We ran PBEsol against the same structure relaxed again on Ca3MnN3 (space group P63/m) (compare: structure) and found that its energy in PBEsol above the lower structure in its try's report is 19 meV per atom.
We ran PBEsol against the same structure on LuMg₂ (space group Cmcm) (compare: structure) and found that its energy in PBEsol above the lower structure in its try's report is 3 meV per atom.
We ran PBEsol against the same structure relaxed again on Fe2P-type Pt2Ge (space group P-62m) (compare: structure) and found that its energy in PBEsol above the lower structure in its try's report is 27 meV per atom.